DFT results

We ran DD-PBE0 on single hydrogen atom at an oxygen vacancy site in amorphous In-Sn-Zn oxide, cation ratio In:Sn:Zn = 3:1:2 (remark: a learned potential made the glass; not checked against measurements) and found that its SD over sites of the vacancy-filling reaction energy per H atom, H2 gas as source, charge 0 before and +1 after filling, EF = E_CBM is 0.38 eV and its SD over sites of the vacancy-filling reaction energy per H atom, H2 gas as source, charge +2 before and +1 after filling, EF = E_CBM is 0.40 eV.